Computed values

transition-state theory on r2SCAN+rVV10 (no better than guessing on published processes) predicts that the initial uptake of WCl5 after the inhibitor aniline (100 Pa; a full layer wherever it stays) on W(110) (clean) vs. a-SiO2 (4.1 OH nm⁻²) (precursor at 10 Pa) (remark: this method missed its lab check on sticking probabilities; first steps on ideal surfaces, not a film's selectivity; one patch of a glass that a learned potential made; the slab has a lower form; this approach missed its lab check on selectivity; uptake on W(110) may be too high) has a log10 of the uptake selectivity for W(110) over SiO2 (ratio of rates) at 250 °C of 0.1, a log10 of the uptake selectivity for W(110) over SiO2 (ratio of rates) at 400 °C of 0.7 and a log10 of the uptake selectivity for W(110) over SiO2 (ratio of rates) at 550 °C of 1.2.